With PBEsol, we obtain for a sheet of VS2 a lattice constant a of 3.129 Å, a mean distance to the nearest neighbour of 2.339 Å, a height between the outermost atoms of 2.974 Å, a shortest distance from V to its first shell of neighbours of 2.339 Å and a longest distance from V to its first shell of neighbours of 2.339 Å.